At the r2SCAN meta-GGA level, Ag<sub>2</sub>ZnF<sub>4</sub> (#227) shows a calculated lowest direct bandgap of 1.39 eV.